Relaxed structures from a DFT study of these cases:
- N on Si's site with added H near the interface of nitrided SiO2 on Si(001)
- N on Si's site near the interface of nitrided SiO2 on Si(001)

They can include metastable forms and reference structures, such as a clean host or a free molecule. Learned potentials proposed many of the starting structures, and made any amorphous part.

A periodic cell (H6N10O79Si168, charge +2), relaxed in r2SCAN:
263
Lattice="12.1738 0 0 0 12.1738 0 0.1774 0.0424 29.7856" pbc="T T T"
O 0.767 5.779 0.131
O 4.87 9.843 0.183
O 7.22 2.596 0.315
Si 10.702 11.72 0.336
Si 1.616 0.292 0.362
Si 8.771 3.049 0.552
Si 4.048 5.386 0.553
Si 10.771 7.88 0.592
Si 6.368 10.36 0.619
Si 5.785 1.917 0.66
O 1.298 3.424 0.659
Si 8.491 7.003 0.743
Si 3.421 9.282 0.734
Si 0.093 6.35 1.552
Si 9.805 1.265 1.739
Si 1.424 2.212 1.749
Si 10.961 9.876 1.811
Si 4.868 3.668 1.907
Si 8.627 4.965 1.887
Si 3.774 7.292 1.883
Si 7.366 8.654 1.928
Si 6.119 0.042 2.003
Si 2.433 10.949 1.976
Si 11.658 1.846 3.106
Si 10.579 5.449 3.088
Si 1.855 6.762 3.126
Si 8.041 0.627 3.222
Si 6.755 4.329 3.201
Si 3.094 2.973 3.255
Si 5.574 7.923 3.256
Si 9.191 9.3 3.26
Si 0.609 10.313 3.253
Si 4.262 11.647 3.309
Si 9.886 7.337 4.449
Si 0.053 0.037 4.543
Si 7.401 2.486 4.544
Si 11.08 3.661 4.524
Si 2.45 4.89 4.488
Si 6.175 6.111 4.61
Si 1.276 8.516 4.589
Si 4.929 9.767 4.584
Si 3.719 1.253 4.697
Si 8.612 11.05 4.675
Si 9.238 3.091 5.896
Si 0.685 4.291 5.92
Si 4.292 5.495 5.883
Si 8.061 6.729 5.873
Si 11.629 7.932 5.928
Si 3.11 9.147 5.933
Si 1.855 0.633 5.965
Si 5.593 1.873 5.955
Si 6.764 10.386 5.954
Si 10.456 11.642 5.992
Si 6.177 0.036 7.308
Si 9.843 1.309 7.325
Si 1.285 2.487 7.304
Si 4.937 3.703 7.285
Si 8.652 4.926 7.27
Si 0.078 6.117 7.288
Si 3.719 7.312 7.274
Si 7.439 8.54 7.269
Si 11.051 9.766 7.3
Si 2.492 10.966 7.295
Si 8.008 0.649 8.649
Si 6.796 4.313 8.603
Si 5.575 7.93 8.598
Si 4.324 11.609 8.631
Si 11.664 1.924 8.707
Si 3.113 3.087 8.661
Si 10.454 5.531 8.676
Si 1.904 6.725 8.659
Si 9.246 9.141 8.684
Si 0.692 10.356 8.677
Si 0.086 0.037 9.992
Si 3.71 1.246 9.997
Si 7.397 2.492 9.975
Si 2.53 4.926 10.044
Si 6.24 6.152 9.975
Si 4.973 9.762 9.955
Si 8.616 10.984 9.995
Si 11.104 3.777 10.083
Si 9.896 7.33 10.094
Si 1.288 8.523 10.051
Si 5.543 1.891 11.306
Si 9.238 3.107 11.323
Si 6.763 10.385 11.329
Si 10.447 11.578 11.337
Si 1.898 0.613 11.37
Si 4.409 5.526 11.355
Si 8.021 6.735 11.399
Si 3.116 9.196 11.363
Si 0.761 4.388 11.519
Si 11.724 7.913 11.542
Si 6.109 0.052 12.627
Si 9.852 1.258 12.618
Si 4.085 7.482 12.576
Si 1.337 2.449 12.72
Si 4.999 3.706 12.712
Si 8.624 4.881 12.725
Si 7.376 8.582 12.715
Si 11.01 9.791 12.768
Si 2.442 10.959 12.772
Si 0.242 6.171 13.083
Si 7.979 0.679 13.867
Si 11.687 1.73 14.018
Si 3.12 3.244 14.039
Si 4.28 11.674 14.021
Si 6.823 4.255 14.102
Si 10.429 5.427 14.128
Si 9.17 9.188 14.122
Si 5.608 8.044 14.246
Si 0.658 10.213 14.196
N 1.413 6.586 14.455
Si 2.294 5.2 15.257
Si 8.511 11.136 15.316
Si 3.764 1.363 15.38
Si 7.429 2.373 15.389
Si 10.996 3.503 15.408
Si 9.749 7.27 15.396
Si 1.186 8.149 15.439
Si 6.177 6.041 15.455
Si 4.917 9.986 15.541
Si 12.226 12.135 15.544
Si 0.834 3.839 16.543
Si 4.146 5.892 16.603
Si 1.892 0.927 16.712
Si 5.753 1.328 16.651
Si 9.393 2.366 16.695
Si 7.893 6.982 16.746
Si 3.164 8.864 16.727
Si 6.601 11.261 16.72
Si 10.13 12.134 16.698
H 10.963 9.444 16.836
Si 11.396 8.023 16.857
O 3.91 7.443 17.024
O 7.222 8.501 17.017
O 1.428 2.463 17.196
H 5.588 1.889 18.016
O 0.296 4.718 18.024
O 4.142 5.115 18.045
O 2.342 12.178 17.993
O 9.152 3.206 18.136
H 11.5 4.611 18.058
N 9.95 11.305 18.24
N 2.95 9.467 18.368
O 0.402 10.507 18.355
N 7.166 10.819 18.37
Si 7.012 9.114 18.527
Si 1.946 10.808 18.788
Si 8.386 6.705 19.039
O 5.54 8.733 19.028
Si 8.473 11.663 19.108
Si 11.167 7.494 19.238
Si 11.202 10.59 19.216
O 8.224 1.102 19.267
O 8.123 8.301 19.413
Si 8.418 2.701 19.512
Si 4.018 8.703 19.543
Si 0.775 5.223 19.649
Si 3.792 5.543 19.58
O 7.113 5.876 19.563
N 9.941 6.2 19.68
O 0.429 6.79 19.679
O 6.932 3.306 19.802
O 3.653 7.134 19.814
O 2.307 4.891 19.868
N 10.979 9.026 20.055
O 11.846 4.383 20.438
O 1.961 11.033 20.381
O 11.334 11.722 20.385
Si 6.519 4.714 20.509
O 4.904 4.866 20.535
O 8.762 11.162 20.624
N 9.373 3.313 20.833
Si 10.29 4.829 20.799
O 3.966 9.545 20.924
Si 10.093 11.686 21.436
Si 2.892 10.55 21.62
Si 10.73 9.016 21.805
O 7.266 4.946 21.923
O 9.839 0.913 22.096
O 9.405 8.202 22.223
O 10.394 5.38 22.327
O 3.487 11.9 22.268
Si 9.287 2.397 22.351
O 10.501 10.503 22.429
O 12.022 8.444 22.593
O 2.124 9.701 22.74
O 7.82 2.216 23.037
O 5.829 0.481 23.078
O 10.352 3.027 23.371
O 5.404 5.538 23.447
Si 7.004 5.628 23.377
Si 4.287 0.293 23.546
O 7.416 7.19 23.494
O 0.372 4.488 23.636
Si 10.938 4.51 23.604
Si 0.93 9.092 23.624
Si 8.719 8.145 23.71
Si 6.961 1.2 23.994
O 2.86 5.241 23.992
O 3.829 1.752 24.128
O 8.38 9.625 24.302
O 7.756 4.765 24.523
O 7.904 0.051 24.571
Si 4.337 5.427 24.63
H 9.64 7.49 24.63
O 1.426 7.9 24.591
O 0.35 10.257 24.564
Si 1.546 4.653 24.733
O 4.117 11.383 24.735
O 10.323 5.032 24.991
O 10.274 11.435 25.074
O 6.156 1.936 25.23
Si 8.721 10.973 25.158
Si 4.598 2.443 25.415
O 1.85 3.294 25.544
O 4.636 4.066 25.455
O 4.487 6.774 25.509
Si 8.904 4.617 25.672
Si 11.644 10.906 25.742
O 1.105 5.661 25.893
O 5.319 9.381 25.887
Si 0.883 7.233 25.968
Si 4.332 10.653 26.146
O 11.48 7.438 26.202
O 8.992 3.11 26.254
Si 5.221 7.858 26.47
O 0.34 12.04 26.489
O 2.951 10.024 26.737
O 8.361 10.742 26.714
O 6.699 7.365 26.816
N 3.752 2.037 26.882
O 8.612 5.609 26.888
O 11.227 9.871 26.904
Si 2.272 2.927 27.07
O 1.65 7.814 27.249
O 9.19 8.16 27.225
O 4.851 11.751 27.239
Si 10.784 8.386 27.306
O 10.78 1.476 27.466
Si 8.102 7.001 27.501
Si 9.373 2.246 27.583
O 1.136 2.019 27.734
Si 2.834 8.756 27.75
Si 12.229 0.839 27.756
H 7.25 1.316 27.773
O 4.252 7.954 27.768
N 8.217 1.027 27.864
Si 4.204 0.849 28.037
O 2.34 4.235 28.052
Si 8.439 11.53 28.128
O 9.534 3.3 28.826
O 11.314 8.076 28.789
O 9.86 11.322 28.909
O 2.945 0.413 28.966
O 5.337 1.489 29.005
O 7.298 10.826 29.033
O 7.914 6.823 29.083
H 5.143 5.631 29.186
N 0.21 0.107 29.345
O 2.547 9.196 29.266
Si 2.104 4.702 29.603

A periodic cell (H6N10O79Si168, charge +1, net moment 1 μB), relaxed in r2SCAN:
263
Lattice="12.1738 0 0 0 12.1738 0 0.1774 0.0424 29.7856" pbc="T T T"
O 0.757 5.757 0.15
O 4.869 9.831 0.169
O 7.224 2.568 0.322
Si 10.697 11.713 0.338
Si 1.613 0.277 0.377
Si 8.771 3.038 0.556
Si 4.048 5.368 0.567
Si 10.776 7.86 0.599
Si 6.365 10.355 0.612
Si 5.789 1.897 0.683
O 1.308 3.4 0.66
Si 8.497 6.972 0.728
Si 3.424 9.26 0.727
Si 0.084 6.326 1.574
Si 9.801 1.249 1.74
Si 1.423 2.194 1.761
Si 10.949 9.858 1.808
Si 4.867 3.649 1.92
Si 8.62 4.945 1.897
Si 3.77 7.276 1.889
Si 7.358 8.627 1.899
Si 6.112 0.018 2.017
Si 2.429 10.918 1.972
Si 11.653 1.823 3.111
Si 10.567 5.421 3.103
Si 1.852 6.735 3.135
Si 8.04 0.598 3.226
Si 6.751 4.3 3.217
Si 9.175 9.264 3.248
Si 0.604 10.278 3.247
Si 3.094 2.947 3.266
Si 5.575 7.9 3.252
Si 4.254 11.614 3.314
Si 11.065 3.628 4.533
Si 2.442 4.862 4.497
Si 9.867 7.31 4.456
Si 0.047 12.173 4.534
Si 7.392 2.448 4.554
Si 6.165 6.088 4.614
Si 1.265 8.487 4.595
Si 4.922 9.735 4.59
Si 3.717 1.22 4.7
Si 8.592 11.007 4.668
Si 9.222 3.059 5.909
Si 0.672 4.256 5.922
Si 4.285 5.463 5.89
Si 8.042 6.705 5.887
Si 11.616 7.897 5.928
Si 3.103 9.107 5.937
Si 1.85 0.59 5.955
Si 5.59 1.817 5.971
Si 6.752 10.349 5.969
Si 10.443 11.59 5.968
Si 9.819 1.243 7.3
Si 1.272 2.437 7.288
Si 4.938 3.66 7.277
Si 8.623 4.895 7.28
Si 0.061 6.082 7.289
Si 3.709 7.276 7.288
Si 7.41 8.506 7.297
Si 11.033 9.731 7.296
Si 2.488 10.931 7.294
Si 6.15 12.152 7.346
Si 3.113 3.022 8.627
Si 6.771 4.291 8.624
Si 5.553 7.887 8.637
Si 8.004 0.596 8.657
Si 11.637 1.849 8.666
Si 10.431 5.502 8.673
Si 1.888 6.68 8.658
Si 9.235 9.11 8.687
Si 0.68 10.325 8.657
Si 4.3 11.516 8.683
Si 3.697 1.197 9.993
Si 7.398 2.454 9.962
Si 11.059 3.69 10.014
Si 2.536 4.849 9.998
Si 6.181 6.1 10.027
Si 1.264 8.503 10.027
Si 8.591 10.933 10.021
Si 0.07 12.167 9.987
Si 9.864 7.3 10.103
Si 4.878 9.656 10.055
Si 5.556 1.831 11.276
Si 9.224 3.084 11.325
Si 6.727 10.308 11.343
Si 1.882 0.574 11.37
Si 0.728 4.261 11.377
Si 4.346 5.492 11.381
Si 7.995 6.705 11.415
Si 10.438 11.544 11.35
Si 11.719 7.889 11.509
Si 3.029 9.021 11.475
Si 9.861 1.249 12.622
Si 6.109 12.176 12.612
Si 1.353 2.428 12.717
Si 5.044 3.654 12.656
Si 8.711 4.894 12.747
Si 7.262 8.505 12.763
Si 10.993 9.756 12.793
Si 2.411 10.909 12.761
Si 0.411 6.076 12.852
Si 3.449 7.112 12.88
N 2.012 6.31 13.722
Si 7.975 0.66 13.85
Si 11.661 1.841 14.036
Si 3.227 3.12 14.013
Si 4.266 11.62 13.989
Si 6.847 4.249 14.077
Si 10.593 5.474 14.12
Si 9.111 9.17 14.107
Si 5.398 7.914 14.18
Si 0.596 10.398 14.233
Si 2.415 5.111 15.027
Si 8.528 11.137 15.314
Si 3.768 1.273 15.37
Si 7.424 2.363 15.353
Si 9.807 7.294 15.367
Si 11.022 3.586 15.483
Si 6.179 6.022 15.464
Si 4.941 9.947 15.482
Si 12.177 0.113 15.565
Si 1.094 8.666 15.748
Si 5.757 1.307 16.619
Si 0.873 4.028 16.565
Si 4.114 5.84 16.556
Si 10.098 0.026 16.718
Si 1.872 1.029 16.723
Si 9.356 2.428 16.687
Si 7.934 6.974 16.705
Si 6.606 11.248 16.684
Si 3.133 9.115 16.768
O 3.962 7.548 17.036
Si 11.296 8.128 16.95
O 7.223 8.486 16.992
H 10.67 9.48 16.998
O 1.525 2.606 17.115
H 4.777 7.78 17.559
O 0.773 5.032 17.85
O 2.262 0.119 18.049
H 5.579 1.86 17.988
O 8.989 3.227 18.116
O 4.003 5.236 18.07
N 9.925 11.37 18.269
N 2.987 9.606 18.442
O 0.384 10.549 18.424
N 7.141 10.806 18.36
Si 7.01 9.109 18.492
Si 1.914 10.915 18.844
O 5.479 8.691 18.893
Si 8.369 6.694 19.007
Si 8.431 11.676 19.115
Si 11.159 10.612 19.246
O 8.136 1.101 19.29
Si 11.126 7.497 19.276
O 8.055 8.282 19.422
Si 8.334 2.703 19.511
Si 0.782 5.253 19.456
O 7.079 5.842 19.458
Si 3.708 5.623 19.642
Si 4.01 8.8 19.606
N 9.891 6.225 19.682
O 0.365 6.806 19.726
O 3.625 7.239 19.848
O 6.854 3.298 19.865
O 2.267 5 20.039
O 11.81 4.323 20.12
N 10.924 9.047 20.08
O 1.964 11.094 20.443
O 11.29 11.726 20.433
Si 6.486 4.754 20.49
O 4.881 4.96 20.536
O 8.71 11.151 20.626
Si 10.333 4.787 20.664
N 9.343 3.307 20.796
O 4.049 9.659 20.968
Si 10.027 11.681 21.456
Si 2.913 10.617 21.665
Si 10.711 9.03 21.827
O 7.274 5.045 21.875
O 9.746 0.906 22.104
O 10.545 5.321 22.196
Si 9.261 2.418 22.321
O 9.423 8.172 22.281
O 3.483 11.97 22.316
O 10.429 10.507 22.461
O 12.037 8.506 22.591
O 2.17 9.717 22.761
O 7.802 2.275 23.049
O 5.844 0.503 23.119
O 10.361 3.012 23.325
Si 7.017 5.654 23.358
Si 11.003 4.478 23.512
O 5.424 5.493 23.456
O 7.38 7.227 23.517
Si 4.304 0.332 23.592
O 0.434 4.399 23.598
Si 0.951 9.119 23.628
Si 8.696 8.162 23.745
Si 6.982 1.24 24.015
O 2.89 5.236 24.02
O 3.856 1.788 24.176
O 8.361 9.655 24.308
O 7.807 4.789 24.479
O 7.946 0.097 24.573
Si 4.366 5.426 24.648
O 1.429 7.909 24.583
O 0.382 10.284 24.576
Si 1.566 4.626 24.722
H 9.579 7.507 24.702
O 4.124 11.4 24.758
O 10.378 5.05 24.881
O 10.29 11.426 25.098
Si 8.729 10.996 25.163
O 6.184 1.959 25.269
Si 4.627 2.467 25.466
O 4.663 4.09 25.515
O 4.534 6.796 25.488
O 1.878 3.29 25.565
Si 8.977 4.649 25.607
O 1.06 5.647 25.845
Si 11.669 10.917 25.759
Si 0.884 7.223 25.949
O 5.347 9.395 25.894
O 9.056 3.155 26.232
O 11.488 7.458 26.207
Si 4.342 10.652 26.16
Si 5.262 7.868 26.465
O 0.353 12.066 26.495
O 2.965 9.997 26.732
O 8.351 10.763 26.714
O 8.707 5.667 26.809
O 6.742 7.377 26.807
N 3.771 2.047 26.92
O 11.279 9.884 26.932
Si 2.286 2.934 27.095
O 1.69 7.763 27.226
O 9.217 8.205 27.27
Si 10.817 8.403 27.329
O 4.848 11.746 27.259
O 10.796 1.503 27.478
Si 8.152 7.011 27.483
Si 9.389 2.278 27.57
Si 2.856 8.722 27.739
Si 12.238 0.851 27.773
N 8.229 1.057 27.833
H 7.263 1.352 27.761
O 1.152 2.025 27.759
O 4.287 7.943 27.761
Si 4.207 0.841 28.063
O 2.338 4.252 28.061
Si 8.436 11.559 28.124
O 9.521 3.32 28.826
O 11.356 8.061 28.8
O 9.857 11.338 28.898
O 2.943 0.401 28.979
O 5.344 1.468 29.028
O 7.291 10.867 29.034
O 7.953 6.757 29.054
H 5.136 5.61 29.194
O 2.556 9.157 29.253
N 0.209 0.103 29.352
Si 2.103 4.693 29.622

A periodic cell (H6N10O79Si168, charge +1, net moment 1 μB), relaxed in HSE06:
263
Lattice="12.1738 0 0 0 12.1738 0 0.1774 0.0424 29.7856" pbc="T T T"
O 0.749 5.742 0.173
O 4.886 9.819 0.191
Si 10.705 11.723 0.344
Si 1.617 0.283 0.382
O 7.227 2.565 0.353
Si 8.771 3.035 0.573
Si 4.037 5.361 0.588
Si 10.777 7.861 0.618
Si 6.376 10.355 0.626
Si 5.789 1.896 0.693
O 1.302 3.392 0.685
Si 8.507 6.967 0.748
Si 3.436 9.256 0.731
Si 0.082 6.323 1.588
Si 9.805 1.248 1.754
Si 1.422 2.187 1.779
Si 10.95 9.864 1.815
Si 4.868 3.646 1.933
Si 8.622 4.941 1.915
Si 3.768 7.273 1.9
Si 7.363 8.624 1.91
Si 6.111 0.017 2.028
Si 2.433 10.916 1.971
Si 11.653 1.82 3.125
Si 10.57 5.419 3.112
Si 1.852 6.736 3.145
Si 8.041 0.595 3.233
Si 6.751 4.297 3.226
Si 0.608 10.277 3.248
Si 3.095 2.944 3.276
Si 5.577 7.897 3.257
Si 9.178 9.265 3.254
Si 4.251 11.613 3.319
Si 11.067 3.627 4.541
Si 2.444 4.861 4.5
Si 9.867 7.308 4.456
Si 0.049 12.168 4.537
Si 7.394 2.445 4.556
Si 6.166 6.086 4.618
Si 1.265 8.487 4.598
Si 4.923 9.733 4.589
Si 3.716 1.217 4.707
Si 8.592 11.005 4.673
Si 9.223 3.058 5.91
Si 0.676 4.253 5.923
Si 4.286 5.461 5.889
Si 8.044 6.702 5.886
Si 11.614 7.895 5.926
Si 3.105 9.106 5.935
Si 1.849 0.586 5.958
Si 5.592 1.815 5.968
Si 6.751 10.346 5.967
Si 10.446 11.587 5.97
Si 9.824 1.243 7.296
Si 1.272 2.434 7.287
Si 4.942 3.658 7.271
Si 8.621 4.891 7.279
Si 0.061 6.079 7.282
Si 3.713 7.274 7.282
Si 7.409 8.502 7.292
Si 11.031 9.724 7.292
Si 2.49 10.926 7.291
Si 6.151 12.151 7.338
Si 8.005 0.596 8.643
Si 3.119 3.013 8.616
Si 6.769 4.287 8.623
Si 1.889 6.678 8.645
Si 5.552 7.885 8.631
Si 0.68 10.317 8.647
Si 11.638 1.849 8.665
Si 10.431 5.501 8.665
Si 9.23 9.11 8.679
Si 4.304 11.517 8.673
Si 3.705 1.194 9.985
Si 7.401 2.448 9.954
Si 11.052 3.692 10.011
Si 2.541 4.845 9.974
Si 6.184 6.101 10.022
Si 1.268 8.494 10.015
Si 4.888 9.662 10.04
Si 8.584 10.936 10.004
Si 0.069 12.156 9.971
Si 9.854 7.295 10.088
Si 1.888 0.55 11.342
Si 5.567 1.813 11.271
Si 9.218 3.086 11.323
Si 6.731 10.31 11.335
Si 10.43 11.544 11.325
Si 0.75 4.229 11.353
Si 4.35 5.453 11.363
Si 7.995 6.703 11.413
Si 11.709 7.896 11.482
Si 3.034 9.032 11.45
Si 9.856 1.245 12.604
Si 5.064 3.634 12.649
Si 6.105 12.161 12.62
Si 1.346 2.392 12.687
Si 7.273 8.511 12.748
Si 8.685 4.887 12.75
Si 0.325 6.035 12.797
Si 3.567 7.141 12.827
Si 10.975 9.76 12.765
Si 2.42 10.907 12.756
Si 7.977 0.66 13.839
N 1.997 6.346 13.784
Si 11.651 1.852 14.01
Si 3.228 3.058 13.95
Si 4.274 11.579 14.008
Si 6.828 4.266 14.105
Si 10.559 5.467 14.131
Si 9.114 9.174 14.092
Si 5.449 7.928 14.199
Si 0.561 10.448 14.18
H 1.722 7.135 14.409
Si 2.493 4.976 15.074
Si 7.42 2.359 15.341
Si 8.539 11.139 15.297
Si 3.771 1.248 15.36
Si 9.798 7.308 15.363
Si 12.173 0.138 15.533
Si 11.024 3.578 15.469
Si 6.157 6.05 15.493
Si 4.937 9.909 15.522
Si 1.024 8.874 15.823
Si 5.766 1.283 16.599
Si 0.875 3.982 16.568
Si 4.093 5.929 16.599
Si 10.11 0.029 16.698
Si 1.876 0.999 16.713
Si 9.356 2.418 16.669
Si 7.925 6.99 16.71
Si 6.625 11.227 16.666
Si 3.152 9.014 16.807
O 3.616 7.452 16.904
Si 11.25 8.173 16.951
O 7.239 8.502 16.992
H 10.54 9.482 17.03
O 1.508 2.561 17.118
O 0.775 5.003 17.828
O 2.273 0.08 18.016
H 5.58 1.843 17.962
O 9.015 3.224 18.092
O 4.055 5.214 18.064
N 7.19 10.818 18.324
N 9.965 11.396 18.253
N 3.016 9.584 18.449
O 0.407 10.522 18.414
Si 7.028 9.119 18.498
Si 1.945 10.883 18.835
Si 8.389 6.705 19.005
O 5.548 8.772 19.004
Si 8.462 11.692 19.087
Si 11.184 10.613 19.234
O 8.165 1.115 19.263
Si 11.137 7.504 19.265
Si 0.806 5.259 19.431
O 8.109 8.293 19.395
Si 8.36 2.713 19.492
O 7.12 5.847 19.482
Si 3.745 5.623 19.619
Si 4.056 8.783 19.598
N 9.916 6.231 19.669
O 0.384 6.814 19.673
O 6.883 3.305 19.843
O 3.676 7.225 19.841
O 2.291 5.012 20.005
O 11.836 4.34 20.112
N 10.938 9.052 20.073
O 1.982 11.102 20.428
O 11.322 11.725 20.418
Si 6.505 4.751 20.486
O 4.902 4.944 20.525
O 8.741 11.171 20.597
Si 10.359 4.796 20.653
N 9.365 3.319 20.779
O 4.02 9.62 20.983
Si 10.054 11.694 21.429
Si 2.91 10.599 21.657
Si 10.708 9.045 21.815
O 7.272 5.02 21.886
O 9.783 0.922 22.069
O 10.567 5.32 22.187
Si 9.278 2.423 22.301
O 9.414 8.2 22.27
O 3.488 11.945 22.322
O 10.434 10.523 22.442
O 12.019 8.512 22.594
O 2.139 9.732 22.761
O 7.824 2.256 23.031
O 5.844 0.51 23.1
O 10.367 3.017 23.314
Si 7.018 5.651 23.357
Si 11.006 4.481 23.508
O 5.425 5.513 23.456
O 7.399 7.217 23.512
Si 4.311 0.316 23.586
O 0.433 4.405 23.622
Si 0.93 9.129 23.628
Si 8.699 8.172 23.735
Si 6.984 1.238 23.995
O 2.891 5.251 24.029
O 3.851 1.763 24.182
O 8.35 9.654 24.318
O 7.795 4.786 24.487
O 7.93 0.089 24.572
Si 4.371 5.428 24.646
O 1.4 7.921 24.589
O 0.362 10.289 24.581
Si 1.571 4.64 24.734
H 9.6 7.528 24.684
O 4.164 11.388 24.761
O 10.361 5.051 24.869
O 10.273 11.421 25.106
O 6.185 1.961 25.245
Si 8.712 10.996 25.168
Si 4.629 2.46 25.453
O 4.665 4.08 25.493
O 4.551 6.784 25.504
O 1.891 3.307 25.577
Si 8.969 4.651 25.607
Si 11.65 10.912 25.764
O 1.076 5.661 25.858
O 5.354 9.387 25.922
Si 0.875 7.233 25.957
O 11.481 7.44 26.235
Si 4.355 10.651 26.169
O 9.062 3.167 26.251
Si 5.261 7.859 26.484
O 0.326 12.057 26.51
O 2.978 10.004 26.74
O 8.341 10.779 26.724
O 8.697 5.669 26.807
N 3.784 2.056 26.922
O 6.732 7.373 26.857
O 11.264 9.871 26.93
Si 2.297 2.935 27.1
O 1.676 7.792 27.228
O 9.211 8.197 27.284
Si 10.808 8.396 27.343
O 4.843 11.751 27.269
O 10.807 1.53 27.501
Si 8.151 7.002 27.502
Si 9.396 2.292 27.585
O 1.167 2.011 27.745
Si 2.856 8.73 27.741
Si 12.238 0.855 27.779
N 8.239 1.067 27.847
H 7.276 1.358 27.752
O 4.271 7.931 27.765
Si 4.211 0.852 28.069
O 2.337 4.235 28.088
Si 8.443 11.57 28.134
O 9.518 3.324 28.848
O 11.338 8.07 28.82
O 9.865 11.356 28.906
O 2.953 0.423 28.997
O 5.345 1.476 29.039
O 7.98 6.739 29.073
O 7.312 10.877 29.061
H 5.121 5.607 29.215
O 2.572 9.164 29.258
N 0.214 0.115 29.362
Si 2.094 4.68 29.642
